| formula | method | spacing [Å] |
|---|---|---|
| scheelite-structured CaWO4 (112)–Fe (110) interface | r2SCAN+rVV10 | 1.36 |
| Rh(001) on HfO2(101) (tetragonal zirconia structure) | r2SCAN+rVV10 | 1.63 |
| W(110) on NaTaO3(120) (orthorhombic perovskite structure) | r2SCAN+rVV10 | 1.37 |
| spinel-structured MgGa2O4 (001)–Cr (110) interface | r2SCAN+rVV10 | 1.17 |